## clean (110) surface of tantalum, surface Ta atom (bonded to H and 10 Ta; level with the adsorbate-free surface's top heavy atom; one of 2 alike) beside reacted SiH2Cl2 (split into SiH (on Ta), H (on Ta) and 2 × Cl (on Ta)), coverage 0.81 per nm²
r²SCAN on r²SCAN+rVV10 geometries results
remark: other products may be lower
ground-state Bader charge of Ta: 0.08 e
final-state partial charge on Ta from Bader analysis, including the charge of the core hole: -0.61 e
max–min spread in initial-state Ta 4f7/2 chemical shifts among like atoms: 0.17 eV